HfCoGe2 (space group No. 129) was studied in HSE06, where its bulk modulus equals 145 GPa.
Within PET-MAD-S 1.6 (machine-learned potential), Na2SnGeI6 (space group No. 146) is found to have a bulk modulus of 6 GPa.
Within PBEsol, ZrNiB4 (space group No. 65) is found to have a bulk modulus of 254 GPa.
Within PBEsol, NaSr2RbCl6 (space group No. 146) is found to have a bulk modulus of 22 GPa.
CrPd4 (space group No. 87) was studied in PBEsol (remark: not the ground state), where its bulk modulus equals 187 GPa.
PtPbBiO6 (space group No. 149) was studied in BLYP, where its bulk modulus equals 68 GPa.
Within PBEsol, ordered Ga0.4Al0.6As (space group No. 160) is found to have a bulk modulus of 71 GPa.
SrCa2CuN (space group No. 123) was studied in PBEsol, where its bulk modulus equals 48 GPa.
Within rVV10, Bi4Sb2S3 (space group P-3m1) is found to have a bulk modulus of 43 GPa.
MgCd4S5 (space group I-4) was studied in PET-OMAD-S+D3(BJ) (machine-learned potential), where its bulk modulus equals 64 GPa.
Within SevenNet-l3i5 (machine-learned potential), InB2N3 (space group No. 156) is found to have a bulk modulus of 195 GPa.
Within PET-MAD-S 1.6 (machine-learned potential), Hg4SSeTe2 (space group No. 156) is found to have a bulk modulus of 42 GPa.
Within PET-OMat-S (machine-learned potential), Pd2Au3In3 (space group No. 189) is found to have a bulk modulus of 103 GPa.
Within PET-OMAD-S (machine-learned potential), In4NP2Bi (space group Pmm2) is found to have a bulk modulus of 64 GPa.
Ti4NiAu (space group No. 123) was studied in PET-OMat-S (machine-learned potential), where its bulk modulus equals 134 GPa.
Ac4SeS3Te2 (space group No. 8) was studied in PBEsol, where its bulk modulus equals 52 GPa.